Within GGA-PBEsol, SiO2 (I41/amd) (remark: doubtful) is found to have a hole eff. mass (directional harmonic avg.) of 2.507 m0.